DFT results

## alpha-Al2O3, (Ga_Al–Cl_O) defect complex, charge 0, spin 1/2, about C1 symmetry, nucleus: Cl with 3 Al at 2.13 to 2.23 Å and 1 Ga at 2.43 Å, part of the defect, 2.43 Å from the atom with the most spin
HSE results
remark: this charge is never the stable one; the isotropic part lacks core polarization; in a test radical the isotropic part was over 25% off the all-electron value
isotropic ³⁵Cl hyperfine coupling a: 35.2 MHz
axial ³⁵Cl hyperfine coupling b (A∥ = a + 2b): 4.85 MHz